Task: estimate the r2SCAN+rVV10 result for the reaction [C4H9S]* + Ru(chd)(CO)3 → [C4H9S]Ru(chd)(CO)2* + CO (Ru(chd)(CO)3 = tricarbonyl(1,3-cyclohexadiene)ruthenium) at a full inhibitor layer of butanethiol (bound by BuSH → C4H9S* + ½ H2; 5.6 per nm²), less one molecule per cell, on clean TiN(100) (1.78 nm² cell) (remark: an unconfirmed saddle; the reference layer relaxed to a lower form).
Answer: reacting Ru···S separation at the transition state 3.49 angstrom and reacting Ru···C separation at the transition state 2.59 angstrom